Computed values

Crystal & Space group & System & Functional & Result \\
\hline
DyNi2B2C & I4/mmm & - & DFT (r2SCAN) & mass density 8.11 g/cm3; formation energy with respect to competing phases -38 meV atom⁻¹; DOS at E$_{F}$ 0.53 per eV per atom \\
MoSi$_{15}$F$_{64}$ & No. 215 & - & rev-vdW-DF2 & calculated bandgap energy 1.61 eV \\
Fe2Ni5Ga & Fmmm & (110) surface & RPBE & RPBE molecular adsorption energy of H$_{2}$O -0.20 eV \\
(112)-oriented CaBe2Ge2-type Ni$_{2}$LaAs$_{2}$ surface & - & - & RPBE & DFT-RPBE adsorption energy E$_{ads}$ of H -0.211 eV; adsorption energy of CO calculated with the RPBE functional -1.35 eV; ΔE(*H) − ΔE(*CO) (GGA-RPBE) 1.14 eV \\
Sn$_{2}$La$_{2}$O$_{7}$ pyrochlore & - & - & hybrid DFT (HSE06) & HSE06 conduction-band complexity factor 1; minimum eigenvalue of the electron effective mass tensor at the HSE06 level 0.35 mₑ; m$_{e}$* (HSE06, heaviest direction) 0.35 mₑ; minimum same-k energy spacing from the lowest conduction band to the next near the conduction band minimum in HSE06 1.83 eV; assured Fermi surface complexity factor for electrons from HSE06 1; assured electron DOS mass m$_{de}$ calculated with the HSE06 hybrid functional 0.35 mₑ \\
gallium molybdenum oxide (Ga$_{2}$MoO$_{6}$) & No. 60 & (010) face & band alignment in G0W0 (on r2SCAN's bands) & ionization energy (G0W0) 7.39 eV; one-shot GW electron affinity at the most stable facet 4.13 eV \\
In$_{32}$CuAs$_{7}$P$_{24}$ & No. 35 & - & r2SCAN+rVV10 & shear elastic modulus 30 GPa; elastic modulus (E) 77 GPa \\
Y3ThBi4 & Cmmm & - & r2SCAN+rVV10 & magnetic moment per atom 0.00 μB per atom \\
Nb$_{2}$SiC & No. 194 & - & DFT (r2SCAN) & mass density 6.74 g/cm3; formation energy with respect to competing phases 65 meV atom⁻¹; cohesive energy per atom 6.90 eV/atom; DOS at E$_{F}$ 0.30 per eV per atom \\
intermetallic MoNi$_{5}$ & No. 12 & - & DFT (r2SCAN) & shear elastic modulus 99 GPa; elastic modulus (E) 262 GPa \\
scandium iridium carbide (Sc$_{3}$IrC$_{4}$) & No. 12 & (110) face & DFT (r2SCAN) & E$_{surf}$ 1.60 J m-2 \\
Zr5BN4 & I4/m & dilute Ta solute & DFT (r2SCAN) & solution energy of Ta 0.84 eV; enthalpy of dissolution per Ta atom at saturation 1.19 eV; misfit volume of Ta -4.2 Å^3 \\
barium tungsten oxide (BaW$_{2}$O$_{6}$) & No. 12 & - & hybrid DFT (HSE06) & formation energy -2.37 eV/atom \\
(101)-oriented Cu$_{3}$SiS$_{4}$ surface & No. 121 & - & the study of adsorption in HSE06+D4 (starting from r2SCAN's structures) & energy of adsorption of OH from the D4-corrected HSE06 hybrid functional 0.39 eV; HSE06+D4 adsorption energy of oxygen 0.90 eV; oxygen adsorption energy minus OH adsorption energy from HSE06 with the D4 dispersion correction 0.50 eV \\
bismuth chromium oxide (Bi$_{14}$CrO$_{24}$) & No. 1 & - & hybrid DFT (HSE06) & calculated smallest direct band-gap energy E$_{g}$,dir 3.24 eV \\
YGaN2 & Pna21 & - & DFT (r2SCAN) & cell volume per atom 14.3 Å^3/atom \\
ScNiP & Pnma & (100) surface, no spin & DFT (PBEsol) & E$_{surf}$ 2.15 J m-2 \\
Mn$_{3}$Ge$_{5}$Br$_{16}$ & No. 8 & - & DFT (r2SCAN) & calculated bandgap energy 3.08 eV \\
Pd3Cd & I4/mmm & - & DFT (r2SCAN) & mass density 11.29 g/cm3; formation energy with respect to competing phases -15 meV atom⁻¹; cohesive energy per atom 3.64 eV/atom; DOS at E$_{F}$ 0.54 per eV per atom \\
strontium gallium oxide (Sr$_{3}$Ga$_{4}$O$_{9}$) & No. 155 & - & DFT (r2SCAN) & cell volume per atom 11.9 Å^3/atom \\
B2 ScAl & Pm-3m & - & RPBE & DFT-RPBE adsorption energy E$_{ads}$ of O -2.747 eV \\
intermetallic BaCaAg$_{3}$ & No. 63 & - & DFT (PBEsol) & formation energy -0.26 eV/atom \\
Nb$_{15}$SiB$_{16}$ & No. 35 & - & DFT (r2SCAN) & calculated bandgap energy 0.00 eV \\
altaite (PbTe) & - & (110) face & r2SCAN+rVV10 & E$_{surf}$ 0.44 J m-2 \\
(10$\bar{1}$2)-oriented intermetallic Ti$_{2}$Ga surface & No. 194 & - & DFT (r2SCAN) & workfunction 3.99 eV \\
lanthanum beryllium oxide (La$_{2}$Be$_{2}$O$_{5}$) & No. 15 & - & DFT (r2SCAN) & magnetic moment per atom 0.00 μB per atom \\
mercury beryllium selenide (Hg$_{4}$BeSe$_{5}$) & No. 82 & $\mathrm{He_{i}}$ & r2SCAN+rVV10 & binding energy of a single interstitial He atom -0.37 eV; ΔV$_{rel}$(He_i) 3.1 Å^3; total magnetic moment of the cell with one extra He atom relative to the pristine cell 0.00 Bohr magnetons \\
(013)-oriented TbTeI surface & No. 59 & - & r2SCAN+rVV10 & E$_{surf}$ 0.24 J m-2 \\
(010)-oriented HfGeTe$_{4}$ surface & No. 36 & - & r2SCAN+rVV10 & EA (semi-local DFT) 4.24 eV; ionization potential (semilocal DFT) 4.60 eV \\
(100)-oriented Nb$_{3}$Mg$_{5}$La$_{7}$BaO$_{24}$ surface & No. 1 & against: InP & HSE06, as a correction to r2SCAN & HSE06 ionization potential 6.40 eV; depth of the HSE06 conduction band minimum below the vacuum level 1.56 eV \\
Rb$_{3}$Br$_{2}$Cl & No. 139 & - & hybrid DFT (HSE06) & calculated smallest direct band-gap energy E$_{g}$,dir 5.64 eV; calculated band-gap energy (incl. SOC) 5.47 eV \\
Ag2MnGeTe4 & I-4 & elements: metals & DFT (r2SCAN) & minimum site-exchange energy of two unlike atoms 0.22 eV \\